compound, space group, system, functional, remark, calculated band gap [eV], lab value
tetragonal KInHf2O6, "P4/mmm, No. 123", at 7.5 GPa, DFT-r2SCAN, -, 0.6, -
tetragonal FeGa2Te4, "P-42m, No. 111", +1% biaxial strain in the (001) plane, DFT-r2SCAN, not the ground state, 0.0, -
monoclinic CdMnS2, "Cm, No. 8", "-2.4% uniaxial strain along [010], other dimensions held", DFT-PBEsol, -, 1.2, "unstrained Mn0.5Cd0.5S (alloy): optical gap = 2.24 eV (powder, direct-gap plot, (αhν)^2, diffuse reflectance Tauc plot)"
monoclinic ScInYGaN4, "P2/m, No. 10", -, DFT-PBEsol, -, 0.2, -
orthorhombic Zn2SeTe, "Pmc2_1, No. 26", -, PBE+D3(BJ), -, 1.1, "ZnSe0.5Te0.5 (alloy, F-43m): band gap = 2.3 eV"
In6Se5S, -, "atomically thin sheet, +2% biaxial strain in its plane", DFT-r2SCAN, -, 1.6, -
rhombohedral Si5CGe4, "R3m, No. 160", -2% uniaxial strain along [0001], DFT-PBEsol, -, 0.0, -
rhombohedral octalithium plumbate (Li8PbO6), "R-3, No. 148", +2.25% shear strain between [1-100] and [0001], HSE06@PBE, -, 4.1, -
orthorhombic TiCu3Al8, "C222, No. 21", -, DFT (LDA), -, 0.0, -
cubic TiAg, "Pm-3m, No. 221", -, DFT (LDA), -, 0.0, -
monoclinic WMo3O12, "Pm, No. 6", +2.4% biaxial strain in the (001) plane, B3LYP, -, 3.4, -
trigonal BeZnO2, "P3m1, No. 156", -0.5% uniaxial strain along [1-100], PBE0@PBE, -, 4.7, -